Calculated properties

compound, space group, case, experimental value, theory, result
SrHgSi, P63/mmc, +2.4% uniaxial strain along [0001], -, PBEsol, frequency of the lowest Γ-point optical mode (negative values denote imaginary frequencies) 45.87 cm-1
B1 barium oxide, -, -0.5% isotropic strain within the (001) plane, "unstrained BaO (cubic, Fm-3m): band gap 3.8 eV (300 K)", LDA, computed energy gap 1.7 eV